{"compound": "Rb₂Pt(IO₃)₆", "space_group": "R-3", "method": "DFT-r2SCAN", "vibrational free energy (50 K) [meV/atom]": 61, "vibrational free energy (100 K) [meV/atom]": 58, "vibrational free energy (200 K) [meV/atom]": 44, "vibrational free energy (298 K) [meV/atom]": 22, "vibrational free energy (600 K) [meV/atom]": -82, "vibrational free energy (1000 K) [meV/atom]": -276}
{"compound": "TiTa₂O₆", "space_group": "P4₂/mnm", "method": "r2SCAN+U and HSE06", "highest polar longitudinal frequency [cm-1]": 805}
{"compound": "CaAl2S4", "space_group": "Cccm", "method": "DFT-r2SCAN", "electronic permittivity": 4.52, "ionic permittivity": 5.27, "refractive index": 2.13, "birefringence": 0.104, "reflectance below the gap": 0.130, "electronic polarisability [Å³ per formula unit]": 19.9}
{"compound": "SrPd3O4", "space_group": "Pm-3n", "system": "holes", "method": "r2SCAN+SOC", "remark": "The undoped crystal's own electrons and holes change the coefficient by 10 μV/K or more up to 10²⁰ per cm³ at 300 K, up to 10²¹ at 600 K and up to 10²¹ at 900 K, and the second set's often at heavier doping and lower temperature too. Those values, of which some even have their sign reversed, hang on the overlap, and on giving electrons and holes the same relaxation time. r2SCAN can close a real gap", "Seebeck coefficient at 300 K (doping 1e+18 per cm³) [μV/K]": -11, "Seebeck coefficient at 300 K (doping 1e+19 per cm³) [μV/K]": -9, "Seebeck coefficient at 300 K (doping 1e+20 per cm³) [μV/K]": 18, "Seebeck coefficient at 300 K (doping 1e+21 per cm³) [μV/K]": 72}
{"compound": "ZrAs₂", "space_group": "Pnma", "system": "conduction-band electrons", "method": "r2SCAN+SOC", "remark": "The undoped crystal's own electrons and holes change the coefficient by 10 μV/K or more up to 10²¹ per cm³ at 300 K, up to 10²¹ at 600 K and up to 10²¹ at 900 K, and the second set's often at heavier doping and lower temperature too. Those values hang on the overlap, and on giving electrons and holes the same relaxation time. r2SCAN can close a real gap. HSE06 gives these bands no gap", "Seebeck coefficient at 900 K (doping 1e+18 per cm³) [μV/K]": -13, "Seebeck coefficient at 900 K (doping 1e+19 per cm³) [μV/K]": -13, "Seebeck coefficient at 900 K (doping 1e+20 per cm³) [μV/K]": -17, "Seebeck coefficient at 900 K (doping 1e+21 per cm³) [μV/K]": -39}
{"compound": "FeTaO₄", "space_group": "Pbcn", "method": "r2SCAN+U", "rms displacement at 298 K (Fe, a) [Å]": 0.074, "rms displacement at 298 K (Fe, b) [Å]": 0.072, "rms displacement at 298 K (Fe, c) [Å]": 0.063, "rms displacement at 298 K (Ta, a) [Å]": 0.056, "rms displacement at 298 K (Ta, b) [Å]": 0.055, "rms displacement at 298 K (Ta, c) [Å]": 0.056}
{"compound": "SrAl₂Te₂Se₂", "space_group": "Cccm", "system": "calculated at 600 K", "method": "r2SCAN+rVV10", "median speed (heat carriers along the best direction) [km/s]": 1.5, "median lifetime (heat carriers along the best direction) [ps]": 2.2}
{"compound": "ordered Hf₀.₈₇₅Zr₀.₁₂₅O₂", "space_group": "P1", "method": "DFT-r2SCAN", "band gap's slope at 300 K (by thermal expansion) [meV/K]": -0.05, "band gap's zero point shift (by thermal expansion) [meV]": -20, "band gap's shift at 300 K (by thermal expansion) [meV]": -29}